Within hybrid DFT (HSE06), Mg3O2Se in Immm is found to have a calculated electronic band gap of 1.97 eV.
Within DFT (LDA), BrHSTl2 in P21/m, #11 (remark: doubtful: it includes the strain energy of another functional's geometry) is found to have an E_form of -0.52 eV/atom.
Within DFT-PBEsol, AlCuPd2 in Fm-3m, #225 (remark: without LO-TO splitting) is found to have a maximum zone-center phonon frequency (no LO-TO splitting) of 272 cm^-1.
O3PdSr in P63mc, #186 was studied in DFT-PBEsol, where its mean atomic volume equals 13.7 Å³/atom.
Within DFT (r2SCAN), Cd2CsP2Rb in P4mm, #99 is found to have a mean atomic volume of 29.0 Å³/atom.
Within DFT (r2SCAN), BaAg2As4 in Fddd is found to have an incompressibility of 36 GPa.
Within hybrid DFT (HSE06), Ti4WCo3 in P4/mmm is found to have a min. optical phonon freq. at Γ (imag. as negative) of 76.21 cm^-1.
Within DFT (r2SCAN), TaNbCuAl3 in R3m is found to have a min. optical phonon freq. at Γ (imag. as negative) of 129.3 cm^-1.
Within DFT (r2SCAN), AsAuCs2 in Cmcm, #63 ((001) in-plane biaxial strain of -1.5%) (remark: without LO-TO splitting) is found to have a maximum zone-center phonon frequency (no LO-TO splitting) of 201 cm^-1.
Within N12, O2Sb2Se in I4/mmm, #139 is found to have an E_form of -0.89 eV/atom.
Within DFT-PBEsol, Ru5Si4W in P4/mmm, #123 is found to have an elastic stiffness coefficient c44 of 92.54 GPa, a Poisson's ratio (Voigt–Reuss–Hill average) of 0.313, a polycrystalline longitudinal elastic wave velocity vl of 6.599 km/s, a vt (polycrystal) of 3.443 km/s and an elastic-constant Debye temperature TD of 491.3 K.
Within PET-MAD-S 1.6 (machine-learned potential), Nb2Ti2CN2 in Imm2 is found to have a mean atomic volume of 11.6 Å³/atom.